Calculated properties

- a-InGaZnO4:Cl_i, charge -1, as a chloride ion, with Cl bonded to Zn at 2.35 Å, In at 2.49 Å: DFT (r2SCAN) (remark: a learned potential made the glass) highest local vibrational mode frequency of the defect (harmonic, frozen host) 268 cm⁻¹, net Bader charge of that chlorine atom -0.63 e